Simulation summary

Fe₂TaAl in P3m1, trigonal by r2SCAN meta-GGA => maximum magnetic moment on an individual atom 2.19 μ_B, saturation magnetic polarisation Js 0.03 T, absolute DOS spin polarization at EF 4 %, magnetic energy difference ΔE = E_other − EFM (lowest-energy other order) -29 meV per magnetic atom
RbKLiAlH₆ in R3̄m, rhombohedral by r2SCAN meta-GGA => computed Eg 3.09 eV
ZnCr2ZrSe6 in Pmma by r²SCAN+rVV10 => D_calc 5.50 g cm⁻³, energy above the lowest-energy combination of other phases 21 meV per atom, E_coh 4.19 eV atom⁻¹
Cs₂PtI₄Cl₂ in C2/m, monoclinic by r2SCAN meta-GGA => D_calc 4.81 g cm⁻³, energy above the lowest-energy combination of other phases 20 meV per atom, E_coh 2.77 eV atom⁻¹
Ta₂MoO₇ in C2/c, monoclinic by r²SCAN+U (remark: the magnetic order is undecided) => maximum magnetic moment on an individual atom 1.19 μ_B, saturation magnetic polarisation Js 0.20 T, magnetic energy difference ΔE = E_other − EFM (lowest-energy other order) 0.0 meV per magnetic atom
LuCoC in P2₁/c, monoclinic, (101) slab, non-spin-polarized by r2SCAN meta-GGA => electron work function 3.14 eV
Sr₂Mo₂O₇ in R3m, rhombohedral by r2SCAN meta-GGA => mean atomic volume 13.4 Å³/atom
CoGeS₄ in P1, triclinic by r²SCAN+rVV10 (remark: the magnetic order is undecided) => magnetic moment 0.07 μB per atom
AgMoPO₄F₂ in P1̄, triclinic by r²SCAN+U => maximum magnetic moment on an individual atom 1.13 μ_B, saturation magnetic polarisation Js 0.00 T, absolute DOS spin polarization at EF 0.00 %, magnetic energy difference ΔE = E_other − EFM (lowest-energy other order) -6 meV per magnetic atom
YRu3P4 in P-1, no spin by r²SCAN+rVV10 => mean atomic volume 15.3 Å³/atom
Ba₃Nb₂Mo₂O₁₂ in Fdd2, orthorhombic by r2SCAN meta-GGA => D_calc 6.24 g cm⁻³, E_coh 6.23 eV atom⁻¹, total DOS at the Fermi energy 0.113 per eV per atom
Th₄AuAs₃ in I4/mmm, tetragonal by r²SCAN+rVV10 => D_calc 10.28 g cm⁻³, energy above the lowest-energy combination of other phases 19 meV per atom, E_coh 6.14 eV atom⁻¹, total DOS at the Fermi energy 0.48 per eV per atom